CsRbPdC2 [P3m1] by r2SCAN+rVV10 => E_form -0.03 eV per atom
GaLa2Th [Cmcm] by DFT (r2SCAN) => E_form -0.25 eV per atom
Mg2O6SbSc [R3] by DFT (r2SCAN) => E_form -2.73 eV per atom
AgPSi [R3m] by r2SCAN+rVV10 => E_form -0.04 eV per atom
Cd2CeF4O2 [P-3m1] by r2SCAN+rVV10 => E_form -2.92 eV per atom
CaH6OsSc [F-43m] by DFT (r2SCAN) => E_form -0.54 eV per atom
BeGeNb2 [P21/m] by DFT (r2SCAN) => E_form -0.51 eV per atom
AgLa3Se7Si [P63] by r2SCAN+rVV10 => E_form -1.68 eV per atom
Ge2Ni3Sr [P63/mmc] by r2SCAN+rVV10 => E_form -0.46 eV per atom
sodium stannite (Na2SnO2) [Pbcn] by r2SCAN+rVV10 => E_form -1.62 eV per atom
AlB2-type niobium diboride by DFT (r2SCAN) => E_form -0.76 eV per atom [experiment: formation enthalpy -251.2 kJ/mol (298 K)]
trititanium pentaoxide (Ti3O5) [C2/m] by r2SCAN+rVV10 => E_form -3.27 eV per atom [experiment: Ti3O5 (β): formation enthalpy -2446.2 kJ/mol, or -3.1691 eV/atom (298 K)]
KSeTl [P4/nmm] by hybrid DFT (HSE06) => E_form -0.75 eV per atom
GaInLi2 [F-43m] by DFT-PBE => E_form -0.28 eV per atom
Br3CsF [P4/mmm] by optB86b-vdW => E_form -1.01 eV per atom
RbPb2F5 [Immm] by hybrid DFT (HSE06) => E_form -2.45 eV per atom
BaSn2Bi [P4/mmm] by DFT (r2SCAN) => E_form -0.40 eV per atom
PTe2Zr2 [P-3m1] by optB86b-vdW => E_form -1.16 eV per atom
Li2Ag [P-3m1] by DFT (r2SCAN) => E_form -0.13 eV per atom
YbAg2 [Imma] by DFT (r2SCAN) => E_form -0.30 eV per atom
BrFY [P4/nmm] by optB86b-vdW => E_form -2.52 eV per atom
YHO [P42/mmc] by DFT (r2SCAN) => E_form -2.48 eV per atom
silver(III) fluoride (AgF3) [P212121] by r2SCAN+rVV10 => E_form -1.16 eV per atom
AuLuO2 [R-3m] by hybrid DFT (HSE06) => E_form -2.28 eV per atom
Li2Cd2In [R3m] by DFT-PBEsol => E_form -0.24 eV per atom
B2CaNi2 [I4/mmm] by DFT (r2SCAN) => E_form -0.29 eV per atom
BaSe2Zn [Cmc21] by DFT (r2SCAN) => E_form -1.58 eV per atom
BrClHSc [Cmc21] by HSE06+D3 => E_form -1.69 eV per atom
CeIrNP [P4/nmm] by DFT (r2SCAN) => E_form -1.29 eV per atom
GaPSi2 [R3m] by DFT (r2SCAN) => E_form -0.23 eV per atom
Co2CsS6Ta [P-31m] by DFT (r2SCAN) => E_form -0.90 eV per atom
LiAu3Bi2 [R-3m] by DFT (r2SCAN) => E_form -0.14 eV per atom